triclinic Ba3Ga4O9 in P-1
functional: r²SCAN
formation energy from the elements: -2.5 eV/atom

tetragonal ZrNbAl6 in P4/mmm
functional: r²SCAN
formation energy from the elements: -0.5 eV/atom

monoclinic Rb2Se2O7 in C2/c
functional: r²SCAN
formation energy from the elements: -1.2 eV/atom

orthorhombic ScTi4N5 in Immm
functional: r²SCAN
formation energy from the elements: -2.0 eV/atom

hexagonal ZrMoP in P-62m
functional: r²SCAN
formation energy from the elements: -1.1 eV/atom

monoclinic Ni5O6 in C2/m
functional: r²SCAN
formation energy from the elements: -1.1 eV/atom

tetragonal Hf3Si2 in P4/mbm
functional: r²SCAN
formation energy from the elements: -0.8 eV/atom

Ti6Ga2H in P-3m1
functional: r²SCAN
formation energy from the elements: -0.4 eV/atom

L10 TiGa
functional: r²SCAN
formation energy from the elements: -0.5 eV/atom

monoclinic Ba2Cu2O3 in C2/m
functional: r²SCAN
formation energy from the elements: -1.8 eV/atom

cubic MnCo in Pm-3m
functional: r²SCAN
formation energy from the elements: -0.1 eV/atom

orthorhombic La2ZrO5 in Pnma
functional: GGA-PBEsol
formation energy from the elements: -3.5 eV/atom

NbRhSb in F-43m
functional: r²SCAN+rVV10
formation energy from the elements: -0.4 eV/atom

cubic iron mononitride in F-43m
functional: r²SCAN
formation energy from the elements: -0.1 eV/atom

hexagonal ZrOsGe in P-62m
functional: r²SCAN
formation energy from the elements: -0.7 eV/atom

Sc8ZrN6 in R-3
functional: r²SCAN
formation energy from the elements: -1.7 eV/atom

monoclinic zinc succinate in C2/c
functional: r²SCAN+rVV10
formation energy from the elements: -0.8 eV/atom

orthorhombic Er2AlSi3 in Pnma
functional: r²SCAN
formation energy from the elements: -0.6 eV/atom

tetragonal ordered In0.5Ga0.5N in I-42d
functional: r²SCAN
formation energy from the elements: -0.3 eV/atom

orthorhombic TaAlB in Cmcm
functional: r²SCAN
formation energy from the elements: -0.6 eV/atom

rhombohedral La4Ni2InB6 in R-3m
functional: r²SCAN
formation energy from the elements: -0.5 eV/atom

orthorhombic ordered TiGe0.25Si1.75 in I2_12_12_1
functional: r²SCAN
formation energy from the elements: -0.5 eV/atom

cubic Na6ZnBr8 in Fm-3m
functional: r²SCAN+rVV10
formation energy from the elements: -1.6 eV/atom

Hf4N3 in R3m
functional: r²SCAN
formation energy from the elements: -1.6 eV/atom